With DFT (PBEsol), we obtain for the (101) surface of Pt4PdNi5 (P4/mmm) (slab thickness = 10.6 Å) (remark: doubtful: the cells may differ in a second way, such as a distortion that only some of them made, so their differences needn't come from the stated change) an electron work function of 5.11 eV.
Calculations on a (100)-oriented film of SrAu4ZnIn (thickness of about 7 Å, with substitution of the outermost Au by Pt) with DFT (r2SCAN) yield an electron work function of 3.83 eV.
Calculations on the (111) surface of Zr6In2N (Fm-3m) (slab thickness = 15.4 Å) with DFT (PBEsol) yield an electron work function of 4.16 eV.
Calculations on a free-standing 2D crystal of TaSn3S8 (C2/m) (layer number N = 1) with r2SCAN+D3(BJ) yield an electron work function of 5.57 eV.
With DFT (PBEsol), we obtain for a (11-20)-oriented film of Y3C2 (thickness of about 7 Å, with substitution of the outermost Y by Lu) an electron work function of 2.78 eV.
With DFT (PBEsol), we obtain for the (100) surface of LaPt2Zn2 (I4/mmm) (slab thickness = 8.0 Å) an electron work function of 3.83 eV.
Calculations on the (110) surface of MnRhNiAl (F-43m) (4.1 Å film) with DFT (PBEsol) yield an electron work function of 4.63 eV.
Calculations on a (100) film of Ti2Pt2In (about 7 Å thick (on the ordered crystal's own axes), with Cu for the outermost Pt) with hybrid DFT (HSE06) (remark: doubtful) yield an electron work function of 3.96 eV.
With r2SCAN+SOC, we obtain for the (100) surface of BaCaPt (P4/nmm) (slab thickness = 11.8 Å) an electron work function of 2.58 eV.
With DFT (LDA), we obtain for the (11-20) surface of Ir2CoAl (P3m1) (slab thickness = 4.1 Å) an electron work function of 4.51 eV.
With hybrid DFT (HSE06), we obtain for the (110) surface of B2 GdCu (slab thickness = 9.7 Å) an electron work function of 3.09 eV.
Calculations on a free-standing 2D crystal of InAlTe3 (R3m) (2-layer-thick film) with r2SCAN+D3(BJ) (remark: doubtful) yield an electron work function of 5.41 eV.
With hybrid DFT (HSE06), we obtain for the (100) surface of Ta5Mo (C2/m) (slab thickness = 19.6 Å) an electron work function of 3.76 eV.
With hybrid DFT (HSE06), we obtain for the (10-10) surface of MgLaRu (P-62m) (18.8 Å film) an electron work function of 2.77 eV.
With hybrid DFT (HSE06), we obtain for the (110) surface of NbRh2Al (P4/mmm) (slab thickness = 6.1 Å) an electron work function of 4.53 eV.
With DFT (r2SCAN), we obtain for the (100) surface of RhPd4Ni4 (I4/mmm) (slab thickness = 7.9 Å) an electron work function of 4.52 eV.
With DFT (PBEsol), we obtain for the (10-10) surface of GdLa2O3 (P-3m1) (6.1 Å film) an electron work function of 2.99 eV.
Calculations on the (11-20) surface of chromium gallium carbide (Cr2GaC) (R-3m) (slab thickness = 7.1 Å) with DFT (PBEsol) yield an electron work function of 4.14 eV.
With DFT (r2SCAN), we obtain for the (111) surface of WMo (Fd-3m) (slab thickness = 14.5 Å) an electron work function of 4.21 eV.
Calculations on the (110) surface of WMo9 (P4/mmm) (slab thickness = 4.4 Å) with r2SCAN+SOC yield an electron work function of 4.47 eV.
Calculations on the (10-10) surface of Ta2Fe3Ga (P63/mmc) (slab thickness = 4.2 Å) with DFT (PBEsol) yield an electron work function of 4.21 eV.
With DFT (PBEsol), we obtain for the (0001) surface of Ag4CuS2 (R-3m) (slab thickness = 7.1 Å) an electron work function of 4.62 eV.
Calculations on the (11-20) surface of RuRh2Pd (R-3m) (8.0 Å film) with HSE12 yield an electron work function of 4.28 eV.
With DFT (LDA), we obtain for the (010) surface of U2CrN3 (Immm) (slab thickness = 5.5 Å) an electron work function of 2.97 eV.
With HISS, we obtain for the (100) surface of HfNb4N5 (I4/m) (slab thickness = 10.5 Å) an electron work function of 3.12 eV.
Calculations on a (100)-oriented film of HfCuSi2 (thickness of about 7 Å, with substitution of the outermost Cu by Au) with DFT (PBEsol) yield an electron work function of 4.74 eV.
Calculations on the (10-10) surface of IrNi (R-3m) (slab thickness = 3.8 Å) with DFT (r2SCAN) yield an electron work function of 4.90 eV.
In the lab, HfN (Fm-3m) shows a work function of 3.7 eV. Calculations on the (10-10) surface of hafnium mononitride (HfN) (P63/mmc) (slab thickness = 8.1 Å) with HISS yield an electron work function of 3.92 eV.
With HSE06+D3(BJ), we obtain for a free-standing 2D crystal of Ti2CF2 (P-3m1) (2-layer-thick film) an electron work function of 4.54 eV.
With HSE12, we obtain for the (001) surface of Mg5Rh6Cu (Immm) (slab thickness = 13.0 Å) an electron work function of 4.29 eV.
With DFT (r2SCAN), we obtain for the (101) surface of TaRh2 (I41/amd) (7.6 Å film) an electron work function of 4.35 eV.
Calculations on the (11-20) surface of MgSc2Au4In (R-3m) (11.7 Å film) with r2SCAN+SOC yield an electron work function of 4.04 eV.